First-principles data

NbF4 (I4/mmm), sheet, 1 layer by rVV10 => work function 5.4 eV